ZrCd (No. 123) was studied in r2SCAN, where its ΔHf equals -0.1 eV atom⁻¹.
ScSbTe (No. 129) was studied in r2SCAN, where its ΔHf equals -1.0 eV atom⁻¹.
Within r2SCAN, PdPt2H2 (P-3m1) is found to have a ΔHf of 0.1 eV atom⁻¹.
Ac₂SnCl₂ (No. 164) was studied in r2SCAN+rVV10, where its ΔHf equals -2.0 eV atom⁻¹.
Sc6IrTe2 (P-62m) was studied in r2SCAN, where its ΔHf equals -0.9 eV atom⁻¹.
SiICl (No. 11) was studied in HSE06+D3, where its ΔHf equals -0.7 eV atom⁻¹.
Bi₂NbO₄(AsO₄) (No. 82) was studied in r2SCAN, where its ΔHf equals -1.9 eV atom⁻¹.
ordered LuOI₀.₅Br₀.₅ (No. 166) was studied in rev-vdW-DF2, where its ΔHf equals -2.8 eV atom⁻¹.
Ba₂HfPoO₆ (No. 148) was studied in HSE06, where its ΔHf equals -2.6 eV atom⁻¹.
BaSrBiTaO₆ (No. 4) was studied in HSE06, where its ΔHf equals -2.6 eV atom⁻¹.
Within r2SCAN, HgPb (No. 123) is found to have a ΔHf of 0.0 eV atom⁻¹.
MgB₈O₆ (No. 147) was studied in r2SCAN, where its ΔHf equals -1.5 eV atom⁻¹.
monoclinic ScOF (P21/c) was studied in HSE06, where its ΔHf equals -4.0 eV atom⁻¹.
Within r2SCAN+rVV10, MgAl₃Te₄I (No. 160) is found to have a ΔHf of -0.7 eV atom⁻¹.
NaNbO₂F₂ (No. 14) was studied in r2SCAN+rVV10, where its ΔHf equals -3.1 eV atom⁻¹.
Rb2KPOS3 (Cm) was studied in r2SCAN, where its ΔHf equals -1.5 eV atom⁻¹.
ThC₄ (No. 12) was studied in r2SCAN, where its ΔHf equals -0.1 eV atom⁻¹.
Within r2SCAN+rVV10, SbCl₄F (No. 82) is found to have a ΔHf of -1.2 eV atom⁻¹.
Within r2SCAN, SrZnSi (No. 194) is found to have a ΔHf of -0.5 eV atom⁻¹.
MgCo₂Ge₂ (No. 139) was studied in r2SCAN, where its ΔHf equals -0.1 eV atom⁻¹.
Ca₂Tl₂N (No. 164) was studied in r2SCAN+rVV10, where its ΔHf equals -0.7 eV atom⁻¹.
Nb₃CAs₂ (No. 194) was studied in r2SCAN+rVV10, where its ΔHf equals -0.8 eV atom⁻¹.
LiYRh4 (R-3m) was studied in r2SCAN, where its ΔHf equals -0.4 eV atom⁻¹.
CaSi2H4I2 (Fmm2) was studied in rev-vdW-DF2, where its ΔHf equals -0.5 eV atom⁻¹.